Computed values

r2SCAN+rVV10 run on Ba3Ge2Te6 (space group I4/mmm) finished: field gradient Vzz (Ge) = -2.37 ×10²¹ V/m², field gradient's asymmetry (Ge) = 0.00, quadrupole coupling size (Ge) = 11.3 MHz, highest NQR line (Ge) = 1.88 MHz
r²SCAN run on Zn₄Ga₄Al (space group I4/mmm, no. 139) finished: wavelength (dip in reflectance) = 690 nm, reflectance (dip in reflectance) = 85 %